Simulation summary

1. CoAgCu₃ (space group R3m), (0001) in-plane biaxial strain of -3%: vdW-DF-C09 density of states within about 0.2 eV of the Fermi level 0.579 states/eV per atom, spin polarisation near the Fermi level -45.20 %, largest spin moment on one atom 1.502 μB
2. ScPtCuAl (space group F-43m): MACE-MPA-0 (machine-learned potential) shear modulus (Hill average) 38.41 GPa, Young's modulus (Hill average) 104.6 GPa, elastic constant C11 150.8 GPa, elastic constant C12 112.7 GPa, elastic constant C44 61.23 GPa, Poisson's ratio (Hill average) 0.361
3. Cs2K2HfS4 (space group C222): r²SCAN volume 45.0 Å³/atom
4. Hf₂TaPtS₈ (space group P3m1): r²SCAN (remark: doubtful: it includes the strain energy of another functional's geometry) formation energy -1.31 eV/atom
5. YAgTe₂ (space group P-3m1): HSE06 calculated band gap 1.06 eV
6. Al₂B₄As₃PSb₂ (space group Cm), -3% axial strain in the [010] direction: HSE06 longest distance from Sb to its first shell of neighbours 2.278 Å, mean transverse strain 0.506 %
7. MgAc₂O₄ (space group I4/mmm): HSE06 calculated smallest direct gap 4.089 eV
8. Au₂Pd₄Sn₃ (space group P-1), fixed Au₂Ag₄Sn₃ cell: PBEsol calculated band gap 0.00 eV